Simulation summary

- α-cristobalite SiO2(101) with 4.9 single silanols per nm², C atom (bonded to 3 H and Al; C-Al 1.94 Å) of intact adsorbed AlMe2Cl, coverage 0.61 per nm²: PBEsol ΔSCF on r2SCAN+rVV10 geometries (remark: not checked against measurements) chemical shift of the carbon 1s binding energy relative to carbon bound to 3 H and Al in vapour-phase dimethylaluminium chloride -1.14 eV
- fluorinated monoclinic HfO2(-111), with 18.3 F per nm², C atom (bonded to 3 H and C) of intact adsorbed EtOH, coverage 0.76 per nm²: HSE06 ΔSCF on r2SCAN+rVV10 geometries (remark: not checked against measurements; the surface is metastable, as it has a lower form; a bond of the surface opens) core-level C 1s binding-energy shift (relative to C bonded to 3 H and C in gaseous EtOH) 0.35 eV
- 4H-SiC with a nitrided SiO2 dielectric on its polar faces, C atom (bonded to 4 Si at 1.78 to 1.88 Å; 3.5 Å from the defect's centre; 1.6 Å into the 4H-SiC from the interface at the Si face (0001) of 4H-SiC) at interstitial H (charge +1; 1.6 Å into the amorphous SiO2 from the interface at the Si face (0001) of 4H-SiC) in a stack: r2SCAN ΔSCF on HSE06 geometries (remark: atoms' shifts narrowly missed their lab check; one small model of the interface) C 1s XPS chemical shift from the mean binding energy in the defect-free 4H-SiC interior 0.19 eV
- (2×1)-reconstructed Si(100) surface with one Si–OH and one Si–H per dimer, all Si–OH on the same side of the row, C atom (bonded to 3 H and Al; one of 2 alike) of intact adsorbed AlMe2Cl, coverage 0.85 per nm²: r2SCAN ΔSCF on r2SCAN+rVV10 geometries (remark: not checked against measurements) chemical shift of the carbon 1s binding energy relative to carbon bound to 3 H and Al in vapour-phase dimethylaluminium chloride -2.04 eV, initial-state part of the C 1s shift (relative to C bonded to 3 H and Al in gaseous AlMe2Cl) -1.00 eV, final-state (screening) part of the C 1s shift (relative to C bonded to 3 H and Al in gaseous AlMe2Cl) -1.04 eV
- β-Si3N4(0001) with 6.0 NH2 and 6.0 NH per nm², C atom (bonded to O and 2 C, and to N of the surface) of intact adsorbed hexafluoroacetylacetone (enol), coverage 0.67 per nm²: r2SCAN ΔSCF on r2SCAN+rVV10 geometries (remark: not checked against measurements; at best metastable, as a reacted form is lower) C 1s ΔBE (ref. C in gas-phase hfacH, bonded to O and 2 C, bonds to non-H atoms 1.31, 1.36 and 1.52 Å) -2.31 eV, initial-state part of the C 1s shift (relative to C bonded to O and 2 C in gaseous Hhfac, 1.31, 1.36 and 1.52 Å from its heavy neighbours) -1.40 eV, final-state (screening) part of the C 1s shift (relative to C bonded to O and 2 C in gaseous Hhfac, 1.31, 1.36 and 1.52 Å from its heavy neighbours) -0.91 eV
- bare Mo(110), C atom (bonded to 3 H and Al) of intact adsorbed AlMe2(OiPr), coverage 0.89 per nm²: RPBE ΔSCF on r2SCAN+rVV10 geometries (remark: not checked against measurements; at best metastable, as a reacted form is lower) ΔEB(C 1s) relative to C bonded to 3 H and Al in AlMe2(OiPr)(g), after adding the adsorbate-free surface's work function Φ -1.54 eV
- non-crystalline Al2O3 carrying 7.2 OH per nm² of surface, C atom (in CH3O3S; bonded to 3 H and S) of reacted MeSO3H (split into CH3O3S (on Al) and H (on O)), coverage 0.90 per nm²: r2SCAN ΔSCF on r2SCAN+rVV10 geometries (remark: not checked against measurements; one small patch, and a learned potential made the glass; the surface is metastable, as it has a lower form; other products may be lower) C 1s core-electron binding energy shift (ΔCEBE) from C attached to 3 H and one S in gaseous MsOH -0.74 eV, initial-state part of the C 1s shift (relative to C bonded to 3 H and S in gaseous MeSO3H) 0.02 eV, final-state (screening) part of the C 1s shift (relative to C bonded to 3 H and S in gaseous MeSO3H) -0.76 eV
- O-precovered Ru(0001) (0.25 ML, hcp sites, 2×2), C atom (bonded to H, 2 C and Ru, and to Ru of the surface) of intact adsorbed Ru(EtCp)2, coverage 0.99 per nm²: r2SCAN ΔSCF on r2SCAN+rVV10 geometries (remark: not checked against measurements) EB(C 1s) + Φ(adsorbate-free surface) − EB(C 1s of C bonded to H, 2 C and Ru in gaseous Ru(EtCp)2, heavy neighbors at 1.43, 1.43 and 2.18 Å) -0.21 eV, initial-state part of the C 1s shift (relative to C bonded to H, 2 C and Ru in gaseous Ru(EtCp)2, 1.43, 1.43 and 2.18 Å from its heavy neighbours, after adding the adsorbate-free surface's work function) 1.82 eV, final-state (screening) part of the C 1s shift (relative to C bonded to H, 2 C and Ru in gaseous Ru(EtCp)2, 1.43, 1.43 and 2.18 Å from its heavy neighbours, after adding the adsorbate-free surface's work function) -2.03 eV
- ZrO2(-111) (monoclinic, clean surface), C atom (bonded to 3 H and C; one of 2 alike) of intact adsorbed Ru(EtCp)2, coverage 0.75 per nm²: PBEsol ΔSCF on r2SCAN+rVV10 geometries (remark: not checked against measurements) core-level C 1s binding-energy shift (relative to C bonded to 3 H and C in gaseous Ru(EtCp)2) -0.29 eV